Calculated properties

- CsKTcF6 (space group P-31c, No. 163): DFT-r2SCAN mean Bader atomic volume of cesium 38.1 Å³, mean Bader atomic volume of potassium 20.1 Å³, mean Bader atomic volume of technetium 10.5 Å³, mean Bader atomic volume of fluorine 17.3 Å³